Formula  Case  Method  Remark  Result
decomposition of surface-bound CH3CH2CH3 to surface-bound CH3CH2CH2 and hydrogen adatom on Rh(100)  -  RPBE//rev-vdW-DF2  -  ETS relative to the gas-phase reactant 0.99 eV
dissociation of adsorbed SiHCl3 into SiHCl2* and Cl* on Si-terminated NbSi2(10-12) bearing 7.8 CH3 per nm²  simulation cell of 1.53 nm² in the surface plane  optB88-vdW//rev-vdW-DF2  the same calculation in rev-vdW-DF2 missed its lab check on clean surfaces' barriers; the barrier may be too high, as the path starts above the reactants' lowest state; the surface itself rearranges; the layer rearranges into a higher form than its reference, and a lower one may exist; may include a further rebuilding of the surface; the barrier may be too low, as DFT didn't follow the whole path  ETS relative to the gas-phase reactant 2.09 eV
the reaction MoO2Br2* → MoOBr2* + O* on Mo(321) precovered with 10.8 O per nm²  1.11 nm² cell  optB88-vdW//rev-vdW-DF2  the same calculation in rev-vdW-DF2 missed its lab check on clean surfaces' barriers; the barrier may be too high, as the path starts above the reactants' lowest state; the saddle has no imaginary mode on a rigid slab; the surface itself rearranges; the layer rearranges into a higher form than its reference, and a lower one may exist  ETS relative to the gas-phase reactant -2.24 eV; coverage-induced shift of the transition-state energy from its clean-surface value, both relative to the gas phase 3.92 eV
decomposition of adsorbed Ru(CO)5 to adsorbed Ru(CO)4 and CO over the ruthenium (0001) surface with 3.8 preadsorbed CO per square nanometer  simulation cell of 1.59 nm² in the surface plane  r2SCAN+rVV10//rev-vdW-DF2  the same calculation in rev-vdW-DF2 missed its lab check on clean surfaces' barriers; the saddle is mainly another motion than the bond's breaking  ETS relative to the gas-phase reactant -4.83 eV; coverage-induced shift of the transition-state energy from its clean-surface value, both relative to the gas phase 0.40 eV
the reaction AlH(CH3)2* → Al(CH3)2* + H* on Al-terminated Al3Ti(110) precovered with 8.6 Br per nm²  1.4 nm² cell  rev-vdW-DF2  this method missed its lab check on clean surfaces' barriers; the layer has a lower arrangement that the search missed; the surface itself rearranges; counts from the reactant's rearranged layer; may include a further rebuilding of the surface; a lower path, on which other bonds change too, may exist; any barrier to entering the layer is left out  ETS relative to the gas-phase reactant -0.55 eV
decomposition of SiH3N(C(CH3)(NCH(CH3)2))(CH(CH3)2)* to iPr-amd* and SiH3* on the Ni/Si termination of NiSi(010) (b < a < c axis convention)  iPr-amd: N,N'-diisopropylacetamidinate  rev-vdW-DF2  this method missed its lab check; the surface itself rearranges; the barrier may be too low, as DFT didn't follow the whole path  ETS relative to the gas-phase reactant -1.35 eV
reaction IrCp(CO)2* → Ir(CO)2* + (Cp)* on Ir(111) precovered with 1.9 (Cp) per nm²  simulation cell of 1.61 nm² in the surface plane  optB88-vdW//rev-vdW-DF2  the same calculation in rev-vdW-DF2 missed its lab check on clean surfaces' barriers; the layer has a lower arrangement that the search missed  ETS relative to the gas-phase reactant -2.43 eV; coverage-induced shift of the transition-state energy from its clean-surface value, both relative to the gas phase 0.59 eV
dissociation of adsorbed SiH3CH3 into SiH2CH3* and H* on Si-terminated NiSi2(111) bearing 1.7 PF3 per nm²  simulation cell of 1.15 nm² in the surface plane  RPBE//rev-vdW-DF2  -  ETS relative to the gas-phase reactant 1.24 eV; coverage-induced shift of the transition-state energy from its clean-surface value, both relative to the gas phase 0.22 eV
Al(C2H5)3* ⟶ Al(C2H5)2* + C2H5* on Al/Ir-terminated IrAl(110) with a prior C2H5 areal density of 3.9 per nm²  simulation cell of 1.02 nm² in the surface plane  RPBE//rev-vdW-DF2  -  ETS relative to the gas-phase reactant 1.71 eV
SiH2Cl2* → SiHCl2* + H* step on Si-terminated t-WSi2(112) at a CO precoverage of 9.6 nm⁻²  simulation cell of 1.24 nm² in the surface plane  RPBE//rev-vdW-DF2  the layer has a lower arrangement that the search missed; the surface itself rearranges; counts from the reactant's rearranged layer; the top may be too high, as its layer is in a higher form than the reactant's; the search may have missed a lower arrangement of the layer; may include a further rebuilding of the surface; the layer is metastable; only an estimate, as no saddle converged  ETS relative to the gas-phase reactant 2.67 eV
SiH3CH3* → CH3* + SiH3* on the (100) face of CoSi, Co/Si-terminated, with 8.5 Cl nm⁻² preadsorbed  simulation cell of 1.17 nm² in the surface plane  optB88-vdW//rev-vdW-DF2  the same calculation in rev-vdW-DF2 missed its lab check on clean surfaces' barriers; the saddle has no imaginary mode on a rigid slab; the layer rearranges into a higher form than its reference, and a lower one may exist  ETS relative to the gas-phase reactant 2.91 eV
the reaction Al(CH3)2Cl* → Al(CH3)Cl* + CH3* on Al/Sc-terminated Al3Sc(111) precovered with 5.2 I per nm²  1.16 nm² cell  optB88-vdW//rev-vdW-DF2  the same calculation in rev-vdW-DF2 missed its lab check on clean surfaces' barriers; the layer rearranges into a higher form than its reference, and a lower one may exist; any barrier to entering the layer is left out  ETS relative to the gas-phase reactant -0.16 eV
reaction Pt(CH3)2(CO)2* → Pt(CH3)(CO)2* + CH3* on Si-terminated PtSi(011) (axes b < a < c) precovered with 17.7 Pt per nm²  simulation cell of 1.58 nm² in the surface plane  optB88-vdW//rev-vdW-DF2  the same calculation in rev-vdW-DF2 missed its lab check on clean surfaces' barriers  ETS relative to the gas-phase reactant -1.99 eV
MoF6* → MoF5* + F* step on Si-terminated t-MoSi2(112) at a N(CH3)2 precoverage of 3.2 nm⁻²  simulation cell of 1.24 nm² in the surface plane  r2SCAN+rVV10//rev-vdW-DF2  the same calculation in rev-vdW-DF2 missed its lab check on clean surfaces' barriers; any barrier to entering the layer is left out; the saddle is mainly another motion than the bond's breaking  ETS relative to the gas-phase reactant -2.64 eV
reaction AlCpI2* → AlCpI* + I* on Al/Cu-terminated η2-CuAl(001) (axes b < c < a)  -  r2SCAN+rVV10//rev-vdW-DF2  the same calculation in rev-vdW-DF2 missed its lab check; the barrier may be too low, as DFT didn't follow the whole path  ETS relative to the gas-phase reactant -2.25 eV
the reaction Ni(CH2CHCH2)2* → Ni(CH2CHCH2)(CH2CCH2)* + H* on Ni-terminated δ-Ni2Si(100) (axes b < a < c) precovered with 4.8 I per nm²  1.05 nm² cell  RPBE//rev-vdW-DF2  the barrier may be too high, as the path starts above the reactants' lowest state; the layer rearranges into a higher form than its reference, and a lower one may exist  ETS relative to the gas-phase reactant 3.21 eV
reaction SiH3CH3* → CH3* + SiH3* on Si-terminated C54-TiSi2(111) precovered with 10.3 CH3 per nm²  simulation cell of 1.36 nm² in the surface plane  r2SCAN+rVV10//rev-vdW-DF2  the same calculation in rev-vdW-DF2 missed its lab check on clean surfaces' barriers; the layer has a lower arrangement that the search missed; the surface itself rearranges; counts from the reactant's rearranged layer; may include a further rebuilding of the surface; the barrier may be too low, as DFT didn't follow the whole path  ETS relative to the gas-phase reactant 2.83 eV
dissociation of adsorbed SiHCl3 into adsorbed SiCl3 and H on the N-covered, Si-terminated Mo3Si(110) surface (11.8 N nm⁻²)  simulation cell of 1.35 nm² in the surface plane  r2SCAN+rVV10//rev-vdW-DF2  the same calculation in rev-vdW-DF2 missed its lab check on clean surfaces' barriers; the layer has a lower arrangement that the search missed; the surface itself rearranges; counts from the reactant's rearranged layer; may include a further rebuilding of the surface  ETS relative to the gas-phase reactant 0.03 eV
reaction Cu(P(CH3)3)(Cp)* → Cu(P(CH3)3)* + (Cp)* on Al-terminated θ-CuAl2(001) precovered with 3.3 (Cp) per nm²  simulation cell of 1.83 nm² in the surface plane  rev-vdW-DF2  this method missed its lab check on clean surfaces' barriers; the barrier may be far too high, as the path may not begin at the reactant's lowest pose; the surface itself rearranges; the layer rearranges into a higher form than its reference, and a lower one may exist; the search may have missed a lower arrangement of the layer; any barrier to entering the layer is left out  ETS relative to the gas-phase reactant -0.22 eV